Calculated properties

initial complex of Al(CH3)2Cl with SnCl4 on the gas-phase ligand-exchange pathway to Al(CH3)Cl2 + Sn(CH3)Cl3, spin-zero state by ωB97X-D3(BJ) → Sn-C internuclear distance for the bond formed in going from reactants to products 4.33 angstrom, MBO of the Sn–C bond that forms in the reaction 0.00
GaAs, As antisite on the Ga site paired with substitutional Be on the Ga site (As_Ga–Be_Ga), charge +1, atom: As with 4 As at 2.48 to 2.49 Å, part of the defect by r2SCAN ΔSCF (remark: such values missed their lab check; one k-point can split like atoms by about 0.3 eV; less sure, as charge may have moved towards the hole) → ΔBE(As 3d) vs. defect-free bulk 2.15 eV, final-state contribution to the As 3d core-level shift relative to the perfect crystal -0.24 eV
amorphous mixed oxide of indium, gallium and zinc in the atomic proportions 3:1:1, O atom (of a hydroxyl; neighbours In at 2.23 Å (which has 6 O), In at 2.24 Å (6 O), Zn at 2.34 Å (6 O); H at 0.974 Å; 0.97 Å from the defect) at interstitial H (charge +1; as a hydroxyl; nearest metals In at 2.4 Å, Zn at 2.5 Å, Zn at 2.6 Å, In at 2.6 Å and In at 2.6 Å) by LAK ΔSCF on r2SCAN geometries (remark: a learned potential made the glass; without the cell's charged background, about 0.2 eV higher per unit of positive charge) → O 1s core-level shift (CLS) from the mean O binding energy in the pristine film 1.21 eV
amorphous oxide of In and Ga in the atomic ratio 1:5, O atom (of a hydroxyl; neighbours Ga at 1.92 Å (which has 5 O), In at 2.12 Å (5 O); H at 0.968 Å; 0.97 Å from the defect) at an O vacancy holding two H (charge +2; as one H on metal and a hydroxyl; the missing O was bonded to 3 Ga; nearest metals Ga at 1.9 Å, Ga at 1.9 Å, Ga at 3.1 Å, Ga at 3.8 Å and Ga at 3.9 Å) by HSE06 ΔSCF on r2SCAN geometries (remark: a learned potential made the glass; without the cell's charged background, about 0.2 eV higher per unit of positive charge) → O 1s core-level shift (CLS) from the mean O binding energy in the pristine film 1.97 eV
hydroxylated hexagonal La2O3(0001) (10.0 OH nm⁻²), reaction O-H* + O-Zr(C5H5)(NMe2)2* → (O)2Zr(C5H5)(NMe2)* + HNMe2 (later ligand exchange; following O-H* + ZrCp(NMe2)3 → O-Zr(C5H5)(NMe2)2* + HNMe2; the grafted Zr is bonded to one O and one OH of the surface), surface supercell of 1.20 nm² by r2SCAN+rVV10 (remark: may be largely strain; other bonds change too) → length of the newly formed Zr-O bond in the product 2.02 angstrom
silicon (100) surface (2×1) whose dimers each carry one hydrogen atom and one OH group, with all the groups on the same side of the row, Ge atom (in Cl3Ge; bonded to 3 Cl, and to Si of the surface) of reacted GeCl4 (split into Cl3Ge (on Si) and Cl (on Si)), coverage 0.85 × 10¹⁴ cm⁻² by HSE06 ΔSCF on r2SCAN+rVV10 geometries (remark: its lab check passed, but had no case like this; the surface is metastable, as it has a lower form; includes a rearrangement of the slab; a 3p hole stands in for the 3d one; other products may be lower) → Ge 3d5/2 BE (vs. E_vac of the adsorbate-free surface, one-point calibration to experiment) 36.19 eV
alpha-quartz SiO2 (P3221), S on O's site next to Zr on Si's site, charge +3, spin 1/2, about C1 symmetry, nucleus: Si with 3 O at 1.59 Å and 1 S at 2.34 Å, 2.34 Å from the atom with the most spin by DD-PBE0 on HSE06 geometries (remark: the isotropic part lacks core polarization) → Fermi-contact hyperfine coupling a for silicon-29 20.9 MHz, axial component b of the ²⁹Si hyperfine tensor (A∥ = a + 2b) 0.82 MHz
Hf-site Mg in O-enriched Mo(110)/m-HfO2(010)/Mo(110) (+5.6 O/nm²), interface 2, m-HfO2 side, 10.6 Å from the electrode's surface plane, site bonded to 7 O, 9.4×10¹³ /cm² by HSE06 (remark: one site in one model; includes a wider rearrangement of the stack; a lone defect's would differ; a hybrid's energy for a metal is a doubtful reference; not checked against measurements) → E_f(EF = EF,electrode) relative to hcp Mg and hcp Hf 2.38 eV
thermal ALD process for Ni2Al3 with NiCl2 as the first precursor and AlH(CH3)2 as the second reactant on Al-terminated Ni2Al3(10-11), doses: 10 Pa for 2 s then 100 Pa for 10 s, with 5 s purges by a mean-field microkinetic model on rev-vdW-DF2 (worse than guessing on published processes) (remark: this model missed its lab check; growth may be false or begin too cold, as the functionals may put it too far downhill; growth from the precursor alone may be false; the cycles deposit an excess of the co-reactant's metal, off the film's composition; the amount may depend on the film's assumed reach; the co-reactant alone keeps depositing its own metal; growth may be false, as a reactant would probably just condense) → net areal density of Al atoms added per cycle at 100 °C 810 atoms/nm², net areal density of Ni atoms added per cycle at 100 °C 18 atoms/nm²
Si3N4 (P31c, No. 159), α-Si3N4-type, shear system (0001)[11-20], remaining stresses relaxed to zero by r2SCAN (remark: the indices depend on the axes' setting, which may be turned 180° about c from the usual one) → relative volume change at 38.5% shear strain -0.2 %
hydroxylated (0001) surface of wurtzite ZnO with 5.6 bridging OH groups per nm², surface O atom (bonded to 2 H and Zn; donating 2 H bonds to O; 0.6 Å above the adsorbate-free surface's top heavy atom) beside intact adsorbed hexafluoroacetylacetone (enol), coverage 0.92 × 10¹⁴ cm⁻² by r2SCAN ΔSCF on r2SCAN+rVV10 geometries (remark: its lab check passed, but had no case like this; the slab has an unscreened polarization field; a bond of the surface opens) → O 1s final-state shift vs. the substrate line 1.74 eV
clean Al(111), ordered monolayer of the phosphonic acid C4H11O3P (R-PO(OH)2 → RPO3H* + ½ H2, R = butyl), packing density 4.84 molecules/nm², 1 per supercell by r2SCAN+rVV10 on rev-vdW-DF2 geometries (remark: not checked against measurements; a thicker slab binds a little more weakly) → average reaction energy per adsorbate (uncoated surface and gas as reference, negative = favourable) -2.73 eV
amorphous Al2O3 with a surface OH concentration of 7.2 × 10¹⁴ cm⁻², etch step *Al + *OH + HF(g) → *Al-F + H2O(g) (HF turning OH into H2O), cell area 1.11 nm² by RPBE//r2SCAN+rVV10 (remark: not checked against measurements; a better way to the gas may need less; one patch of a glass that a learned potential made; other bonds change too; the surface is metastable, as it has a lower form) → product desorption energy 0.52 eV
H-covered InN(000-1), reaction SiH2(g) + H* → SiH3* (insertion in a surface bond) at a surface N atom, H on three top atoms in four, 1.30 nm² cell by HSE06-D3(BJ)//r2SCAN+rVV10 (remark: not checked against measurements; a structure isn't fully relaxed) → precursor-state adsorption energy before reaction (negative = bound) -3.72 eV, overall reaction energy, from the separated reactants to the product -3.29 eV
elementary step Rh(CH2CHCH2)(CO)2* + O* ⟶ Rh(CO)2* + CH2CHCH2O* on O-precovered Rh(111) at 7.9 O per nm², A = 1.01 nm² by r2SCAN+rVV10//rev-vdW-DF2 (remark: the same calculation in rev-vdW-DF2 missed its lab check on clean surfaces' barriers; the layer rearranges into a higher form than its reference, and a lower one may exist; the barrier may be too high, as the path starts above the reactants' lowest state; the search may have missed a lower arrangement of the layer; the barrier may be too low, as DFT didn't follow the whole path; DFT didn't follow the whole path; the slab's lower magnetic state isn't used) → reaction barrier referenced to the separately adsorbed reactants 2.66 eV
wurtzite CdS, substitutional Er on the Cd site (Er_Cd) by HSE06 + a hydrogenic model with r2SCAN's band mass (remark: this method missed its lab check; 4f levels left out) → E(+/0) - E_VBM 2.20 eV, donor ionization energy (+/0) 0.03 eV
reaction Pt(MeCp)* → Pt(cyclo[C(CH2)CHCHCHCH])* + H* on Pt(111) by rev-vdW-DF2 (remark: this method missed its lab check; the barrier may be too low, as DFT didn't follow the whole path) → activation energy (Ea) relative to the adsorbed reactant state 0.79 eV
a Si vacancy near the interface of SiO2 on 4H-SiC(11-20), 0.7 Å into the 4H-SiC from interface 1, at a site bonded to 3 C + 1 O by TASK (remark: one site in one model; one charge is only metastable; not converged with the cell's size; the same calculation in HSE06 missed its lab check) → thermodynamic transition level ε(-3/-4) relative to the 4H-SiC valence band maximum 3.56 eV
amorphous In-Ga-Zn oxide (In:Ga:Zn = 10:1:1), O atom (bonded to 2 In, 1 Ga and 1 Zn; to 3 In and 1 Ga without the defect; 2.03 Å from the defect) at an O vacancy holding two H (charge 0; as two H on metals; the missing O was bonded to 2 Ga and 1 Zn; nearest metals Ga at 1.6 Å, Ga at 2.1 Å, Zn at 2.1 Å, Ga at 3.2 Å and In at 3.5 Å) by r2SCAN (remark: not checked against measurements; a learned potential made the glass; includes a lasting rearrangement of the glass; with the core hole its sign may differ) → O 1s XPS binding energy shift (initial-state approximation) referenced to the mean of all O sites in the defect-free film 0.70 eV, ΔEB(O 1s, initial state) with respect to the same site in the defect-free cell 0.48 eV
single manganese adatom at an A-type step, with its square microfacet, on Re(0001) by transition-state theory on PBEsol with r2SCAN+rVV10's prefactor (remark: the same calculation in r2SCAN+rVV10 missed its lab check on barriers; functionals disagree on its spin) → per-path rate constant for hopping along the foot of the step at 25 °C 360 s⁻¹, per-path rate constant for hopping along the foot of the step at 100 °C 37000 s⁻¹, per-path rate constant for hopping along the foot of the step at 250 °C 7.1e+06 s⁻¹, per-path rate constant for hopping along the foot of the step at 400 °C 1.3e+08 s⁻¹
amorphous In-Ga-Zn oxide (In:Ga:Zn = 3:2:1), O atom (neighbours Ga at 1.86 Å (which has 4 O), Ga at 1.94 Å (5 O), Zn at 2.05 Å (5 O), In at 2.36 Å (6 O); 2.26 Å from the defect) at an O vacancy (charge +2; the missing O was bonded to 1 In, 2 Ga and 1 Zn; nearest metals In at 2.3 Å, Ga at 2.3 Å, Ga at 2.4 Å, Zn at 2.9 Å and Ga at 3.0 Å) by HSE06 on r2SCAN geometries (remark: such values missed their lab check; a learned potential made the glass) → ¹⁷O quadrupole coupling C_Q (eQV_zz/h) 3.49 MHz, electric field gradient asymmetry parameter 0.82
bare tetragonal SrTiO3(001), TiO2-ended, ordered monolayer of the amine C18H39N (R-NH2 → RNH2*, R = octadecyl), packing density 3.3 molecules/nm², 1 per supercell by rev-vdW-DF2 → n(gauche) for the tail bonds 0 per cell, mean number of adsorbate–substrate bonds 1 per molecule, N(molecule)–Ti(surface) bond length 2.24 angstrom
tetragonal BaTiO3, substitutional Br on the O site (Br_O), 1b site, CN = 2 (Ti), d_avg = 2.05 Å by DD-RSH-CAM (remark: the perfect host is probably unstable at 0 K; this method missed its lab check) → E(+/0) - E_VBM 3.50 eV, donor ionization energy (+/0) 0.82 eV
amorphous mixed oxide of indium, gallium and zinc in the atomic proportions 2:1:1, O atom (bonded to 3 In and 1 Ga; 3.08 Å from the defect) at two interstitial H from a split H2 (charge 0; as one H on metal and a hydroxyl; the metals nearest to either H are In at 1.7 Å, Zn at 2.5 Å, Ga at 2.6 Å, In at 2.6 Å and Ga at 3.0 Å) by r2SCAN (remark: not checked against measurements; a learned potential made the glass; the structure isn't a minimum in HSE06; with the core hole its sign may differ) → O 1s XPS binding energy shift (initial-state approximation) referenced to the mean of all O sites in the defect-free film -0.20 eV, ΔEB(O 1s, initial state) with respect to the same site in the defect-free cell 0.08 eV